Compound, Case, Method, Effective CN of N, Mean bond distance of N to its bonded neighbours [angstrom]
rock salt GaN with Zn on 16.7% of the cation sites and Hf on 16.7% of the cation sites, "stress-free, one quasi-random Ga32Zn8Hf8N48 cell", r²SCAN+rVV10, 5.8, 2.141
"zb-AlN:Mg,Si with Mg on 25% and Si on 25% of cation sites", "zero pressure, one Al24Mg12Si12N48 SQS", r²SCAN+rVV10, 3.6, 1.862
rock salt Al0.67Sc0.33N with Y on 2.08% of the cation sites, "stress-free, one quasi-random Al31Sc16YN48 cell", r²SCAN+rVV10, 5.7, 2.103
wurtzite AlN with Mg on 8.33% of the cation sites and Ti on 8.33% of the cation sites, "(0001) film at +1% biaxial strain, one quasi-random Al40Mg4Ti4N48 cell", r²SCAN+rVV10, 3.9, 1.910
rock salt Ga0.75Sc0.25N with In on 4.17% of the cation sites, "stress-free, one quasi-random Ga34Sc12In2N48 cell", r²SCAN+rVV10, 5.9, 2.148
antipolar o-phase (Pbca) of Hf0.5Zr0.5O2 in which N replaces 9.38% of the host anions and charge-balancing vacancies take up 4.69% of the O sublattice, "zero pressure, one Hf16Zr16O55N6 SQS", r²SCAN+rVV10, 3.8, 2.161
wurtzite AlN with Sr on 4.17% of the cation sites and Zr on 4.17% of the cation sites, "stress-free, one quasi-random Al44Sr2Zr2N48 cell", r²SCAN+rVV10, 3.8, 1.904
"wurtzite Al0.67Sc0.33N doped with Ge (18.8% of cation sites), charge-compensated by cation vacancies (6.25% of cation sites)", "zero pressure, one Al20Sc16Ge9N48 SQS", r²SCAN+rVV10, 3.4, 1.935
rock-salt Al0.67Sc0.33N with 12.5% Ti substitution and 4.17% compensating cation vacancies (both per cation site), "zero pressure, one Al24Sc16Ti6N48 SQS", r²SCAN+rVV10, 5.5, 2.096
Mg/Ti co-substituted wurtzite AlN with cation-site fractions of 16.7% Mg and 16.7% Ti, "(0001) film, biaxial strain ε = +3%, one quasi-random cation arrangement in an Al32Mg8Ti8N48 cell", r²SCAN+rVV10, 3.8, 1.937
rock salt Al0.67Sc0.33N with Lu on 4.17% of the cation sites, "stress-free, one quasi-random Al30Sc16Lu2N48 cell", r²SCAN+rVV10, 5.8, 2.110
"Al-doped layered hexagonal Ga0.75Sc0.25N (16.7% of cation sites, layers held flat)", "zero pressure, one Ga28Sc12Al8N48 SQS", r²SCAN+rVV10, 4.2, 2.014
zb-Al0.75Sc0.25N:Ga with Ga on 8.33% of cation sites, "zero pressure, one Al32Sc12Ga4N48 SQS", r²SCAN+rVV10, 3.9, 1.938
wurtzite Al0.75Sc0.25N with 8.33% Ga on the cation sublattice, "(0001) film, biaxial strain ε = -1%, one quasi-random cation arrangement in an Al32Sc12Ga4N48 cell", r²SCAN+rVV10, 3.8, 1.926
"zb-GaN:Zn,Ti with Zn on 25% and Ti on 25% of cation sites", "zero pressure, one Ga24Zn12Ti12N48 SQS", r²SCAN+rVV10, 3.9, 1.955
zinc blende GaN with Zn on 4.17% of the cation sites and Si on 4.17% of the cation sites, "stress-free, one quasi-random Ga44Zn2Si2N48 cell", r²SCAN+rVV10, 3.9, 1.933
Mg/Si co-substituted wurtzite AlN with cation-site fractions of 16.7% Mg and 16.7% Si, "(0001) film, biaxial strain ε = +1%, one quasi-random cation arrangement in an Al32Mg8Si8N48 cell", r²SCAN+rVV10, 3.7, 1.878
Zn/Ge co-substituted wurtzite AlN with cation-site fractions of 8.33% Zn and 8.33% Ge, "zero pressure, one Al40Zn4Ge4N48 SQS", r²SCAN+rVV10, 3.9, 1.893
"layered hexagonal GaN alloyed with Mg and Nb (16.7% and 8.33% of the cation sublattice, respectively), flat layers imposed", "zero pressure, one Ga36Mg8Nb4N48 SQS", r²SCAN+rVV10, 4.0, 1.993
wurtzite Al0.75Sc0.25N with 16.7% La on the cation sublattice, "(0001) film, biaxial strain ε = -2%, one quasi-random cation arrangement in an Al28Sc12La8N48 cell", r²SCAN+rVV10, 3.4, 1.957
wurtzite Al0.67Sc0.33N with La on 16.7% of the cation sites, "(0001) film at +2% biaxial strain, one quasi-random Al24Sc16La8N48 cell", r²SCAN+rVV10, 3.4, 2.005
polar Pca2₁ HfO2 with cation-site Ta and anion-site N fractions of 6.25% and 3.12% respectively, "zero pressure, one Hf30Ta2O62N2 SQS", r²SCAN+rVV10, 3.6, 2.095
Mg/Zr co-substituted wurtzite AlN with cation-site fractions of 8.33% Mg and 8.33% Zr, "(0001) film, biaxial strain ε = -1%, one quasi-random cation arrangement in an Al40Mg4Zr4N48 cell", r²SCAN+rVV10, 3.9, 1.906
"cubic rocksalt (B1) AlN with zinc and hafnium substituting 4.17% and 4.17% of the cations, respectively", "zero pressure, one Al44Zn2Hf2N48 SQS", r²SCAN+rVV10, 5.9, 2.035